{"compound": "CaMg2CdO4", "space_group": "Cmmm", "system": "+1.5% biaxial strain in the (001) plane", "method": "PBEsol", "average high-frequency dielectric constant": 4.136, "long-wavelength refractive index n_∞ averaged over polarisation directions": 2.034}
{"compound": "ordered Cs₀.₅Rb₀.₅LiS", "space_group": "P4mm", "method": "SG4", "formation enthalpy [eV per atom]": -1.14}